Computed values

rev-vdW-DF2 run on tetragonal PbO, isolated sheet, 1-layer finished: VBM depth below vacuum = 4.8 eV
PBE run on HfGeN₂O [Cc], (010) surface, 9.3 Å thick film finished: VBM depth below vacuum = 4.5 eV